With r²SCAN, we obtain for TiTaMoCo [No. 216] an electrons per atom (filled shells, Co 3d) of 7.8 and a band centre from the Fermi level (filled shells, Co 3d) of -2.32 eV.
With r²SCAN, we obtain for Sc2Pt3Cu3 [No. 47] an electrons per atom (filled shells, Sc 3d) of 1.9, a band centre from the Fermi level (filled shells, Sc 3d) of -3.68 eV, an electrons per atom (filled shells, Pt 5d) of 9.0, a band centre from the Fermi level (filled shells, Pt 5d) of -4.07 eV, an electrons per atom (filled shells, Cu 3d) of 9.7 and a band centre from the Fermi level (filled shells, Cu 3d) of -3.38 eV.
With r²SCAN, we obtain for K2Na(NH2)3 [P42/m] an elastic constant (C16) of -1.0 GPa.
With r²SCAN, we obtain for Zn4Ga3 [Immm] (remark: elastically unstable) an elastic constant (C44) of -1.0 GPa, an elastic constant (C55) of 32.5 GPa and an elastic constant (C66) of -5.6 GPa.
With r²SCAN, we obtain for HfPdZnAl [No. 216] a states at Fermi level with spin-orbit coupling of 0.31 per eV per atom.
With r²SCAN, we obtain for CaNiIn5 [P4/mmm] a permittivity at 633 nm (ε1) of -14 and a permittivity at 633 nm (ε2) of 27.
Calculations on TmPtGe [No. 62] with r²SCAN yield a states at the Fermi level of 0.36 per eV per atom.
With r2SCAN+rVV10, we obtain for Cs2NaBi [No. 63] a field gradient Vzz (Cs) of -5.23 ×10²¹ V/m², a field gradient's asymmetry (Cs) of 0.86, a quadrupole coupling size (Cs) of 0.434 MHz, a highest NQR line (Cs) of 0.086 MHz, a field gradient Vzz (Na) of -3.01 ×10²¹ V/m² and a field gradient's asymmetry (Na) of 0.03.
With r2SCAN+rVV10, we obtain for TiF4 (titanium tetrafluoride) [No. 15] a mean Bader charge (Ti) of 2.50 e and a mean Bader charge (F) of -0.62 e.
Calculations on Zr2CuZn3 [Pmm2] with r²SCAN yield a field gradient Vzz (Cu) of 5.70 ×10²¹ V/m², a field gradient's asymmetry (Cu) of 0.05, a quadrupole coupling size (Cu) of 30.3 MHz and a highest NQR line (Cu) of 15.2 MHz.
Calculations on TiV2Al [No. 216] with r²SCAN yield a permittivity at 633 nm (ε1) of 2.5 and a permittivity at 633 nm (ε2) of 21.
Calculations on Zr3Cu [P4/mmm] with r²SCAN yield a states at the Fermi level of 0.69 per eV per atom.